Simulation summary

Experimentally, MoO3 (Pnma) has an electron affinity of 6.4 eV. We ran PBEsol on a sheet of MoO3-II (P21/m) (2 layers) and found that its electron affinity is 6.83 eV.